First-principles data

YNiGa2Al4 (P4/mmm) by DFT-PBEsol -> density 4.830 g/cm³, mean distance to the nearest neighbour 2.504 Å, lattice constant a 4.072 Å, lattice constant c 8.188 Å, mean distance from the Ni site to its 8 nearest neighbours 2.435 Å
Cu5Ag3 (Amm2) by DFT-r2SCAN -> density 9.687 g/cm³, mean distance to the nearest neighbour 2.603 Å, lattice constant a 4.356 Å, lattice constant b 5.476 Å, lattice constant c 9.216 Å, mean distance from the Cu site to its 12 nearest neighbours 2.683 Å
Hf2SnGeO8 (Cmm2, #35) by DFT-r2SCAN -> density 8.060 g/cm³, mean distance to the nearest neighbour 1.977 Å, lattice constant a 6.656 Å, lattice constant b 6.665 Å, lattice constant c 6.283 Å, mean distance from the Ge site to its 6 nearest neighbours 1.920 Å
Ga2AlP3 (Cmc2_1, #36) by DFT-r2SCAN -> density 3.524 g/cm³, mean distance to the nearest neighbour 2.362 Å, lattice constant a 11.55 Å, lattice constant b 6.668 Å, lattice constant c 6.345 Å, mean distance from the P site to its 4 nearest neighbours 2.365 Å
CoMn3Ni4 (P4/mmm, #123) by DFT-PBEsol (remark: not the ground state) -> density 9.074 g/cm³, mean distance to the nearest neighbour 2.425 Å, lattice constant a 2.425 Å, lattice constant c 14.28 Å, mean distance from the Mn site to its 12 nearest neighbours 2.459 Å
Ag2HgSiSe4 (Pmn2_1, #31) by DFT-PBEsol -> density 6.306 g/cm³, mean distance to the nearest neighbour 2.406 Å, lattice constant a 8.083 Å, lattice constant b 7.209 Å, lattice constant c 6.872 Å, mean distance from Se to its 4 nearest neighbours 2.546 Å
Pt5Ag (P4/mmm, #123) by DFT-r2SCAN -> density 19.25 g/cm³, mean distance to the nearest neighbour 2.780 Å, lattice constant a 2.781 Å, lattice constant c 12.09 Å, mean distance from the Pt site to its 12 nearest neighbours 2.795 Å
ordered Mg0.5Zn0.5Sc (Fm-3m, #225) by DFT-r2SCAN -> density 3.630 g/cm³, mean distance to the nearest neighbour 2.988 Å, lattice constant a 6.901 Å, mean distance from the Zn site to its 8 nearest neighbours 2.988 Å
BaCdCu2P2 (P-3m1, #164) by DFT-r2SCAN -> density 6.256 g/cm³, mean distance to the nearest neighbour 2.595 Å, lattice constant a 4.094 Å
Cd7Se5Te2 (R-3m, #166) by DFT-r2SCAN -> density 6.987 g/cm³, mean distance to the nearest neighbour 2.878 Å, lattice constant a 4.091 Å, lattice constant c 70.70 Å, mean distance from the Cd site to its 6 nearest neighbours 2.902 Å
AuSbS3 (Cmc21) by rVV10 -> density 5.501 g/cm³, mean distance to the nearest neighbour 2.449 Å, lattice constant a 3.638 Å, lattice constant b 19.39 Å, lattice constant c 7.103 Å, mean distance from the Au site to its 5 nearest neighbours 2.620 Å
MnRuNiAl (F-43m, #216), [001] axis strained uniaxially by +2.25% by DFT-r2SCAN -> density 7.856 g/cm³, mean distance to the nearest neighbour 2.551 Å, shortest distance from Mn to its first shell of neighbours 2.551 Å, longest distance from Mn to its first shell of neighbours 2.551 Å, mean transverse strain -0.733 %